We ran DFT (PBE) on ZrNbN2 (P4/mmm) and found that its cell volume per atom is 11.4 Å³ per atom.

When a sheet of NbS2 is calculated with DFT (PBE), the DOS near EF (about ±0.2 eV) is 0.592 states/eV per atom.

We ran HSE06 hybrid DFT on a sheet of PtSe2 (bilayer, 0° twist, Se over deeper-lying Se) and found that its E_vac − E_CBM is 4.58 eV.

We ran DFT (PBE) on Sc2TaNbRu2Fe2 (Pma2) (SL with (m, n) = (2, 2)) and found that its magnetic moment is 0.03 μ_B/atom.

When CsInCl3 (Fm-3m) is calculated with DFT (PBE), the ΔEf is -1.51 eV per atom.

We ran rev-vdW-DF2 on a sheet of BiSbSe3 (bilayer, parallel stacking, Se over Sb) (remark: doubtful) and found that its E_vac − E_CBM is 5.19 eV.

We ran DFT-LDA on a sheet of InS and found that its E_vac − E_VBM is 6.61 eV.

We ran r2SCAN+rVV10 on a sheet of InTe and found that its theoretical VBM–CBM gap is 1.98 eV.